Simulation summary

| formula | functional | remark | Young's modulus E [GPa] | average CN | avg. bond length [Å] | ΔEf [eV atom⁻¹] | hydrostatic pressure P [GPa] |
|---|---|---|---|---|---|---|---|
| amorphous Si-N (46 at.% N, balance Si, 2.782 g/cc) | r2SCAN+rVV10 | a learned potential made the glass | 214 | 3.53 | 1.888 | -0.752 | -3.1 |